DFT results

[PET-MAD-S 1.6+D3(BJ) (machine-learned potential)] ordered In0.5Ga0.5Se (P6_3mc, #186), sheet, 4 ML: energy of cleavage = 0.3 J/m2
[GGA-PBEsol] cubic K2SiF6 (Fm-3m), (110) surface, 8.6 Å film: E_vac − E_CBM = 1.4 eV
[PW91] TaSnS2 (P6_3/mmc, #194), neutral Ta interstitial (Ta_i), 32-atom host supercell: average DOS within approximately ±0.4 eV of the Fermi level = 0.265 states/eV per atom
[GGA-PBEsol] Ge4SSe2Te, sheet: calculated band gap E_g = 0.9 eV
[vdW-DF2] B20 nickel monosilicide (P2_13, #198), (001)-oriented surface, thickness t = 6.7 Å (remark: doubtful: it includes the strain energy of another functional's geometry): surface formation energy = 0.3 J/m2
[r²SCAN] Si4C3Ge (Cm, #8), (010)-oriented surface, thickness t = 6.4 Å: ionization potential (IP) = 5.1 eV
[PW91] NaCl-type cadmium selenide, (001)-oriented surface, thickness t = 17.2 Å: vacuum work function = 5.2 eV
[r²SCAN] rock-salt CaO (Fm-3m), (110) surface, 10.2 Å film: E_vac − E_CBM = 1.1 eV; vs expt.: CaO (Fm-3m): electron affinity = 0.8 eV (approximate)
[r2SCAN+D3(BJ)] HfZrTi2Se8 (P3m1, #156), P replacing Se (PSe) (site 5 of 8), dopant: P, 4.17%: average DOS within approximately ±0.4 eV of the Fermi level = 0.191 states/eV per atom
[GGA-PBEsol] YLaGe2O7 (C2, #5): volume per atom = 15 Å^3/atom
[GGA-PBE] AlB2-type NbB2 (P6/mmm): average DOS within approximately ±0.4 eV of the Fermi level = 0.342 states/eV per atom, Γ-point frequency of the computational cell's topmost phonon branch = 772.0 1/cm
[LDA] Li2SiMoTe6 (Cm), I substituting for Te (site 2 of 5), 1 in 18 (remark: doubtful: it includes the strain energy of another functional's geometry): substitutional energy = -0.5 eV
[r2SCAN+SOC] Pb3Si2C (I-4m2, #119), neutral Pb monovacancy (VPb) (next to 4 Si), 30-atom host supercell: average DOS within approximately ±0.4 eV of the Fermi level = 0.244 states/eV per atom
[rVV10] Sn2PtS3Se3 (Cm, #8): volume per atom = 24 Å^3/atom
[GGA-PBE] RhPd2 (C2/m), (100) surface, 13.5 Å film: average DOS within approximately ±0.2 eV of the Fermi level = 2.311 states/eV per atom
[r²SCAN] InAlN2 (P3m1), Zn substituting for In (site 2 of 2), 1 in 8: cell parameter a = 3.284 Å, c = 10.85 Å, average nearest-neighbor distance at the 4-coordinate dopant site = 2.021 Å, relative variation of the volume per atom = -2.179 %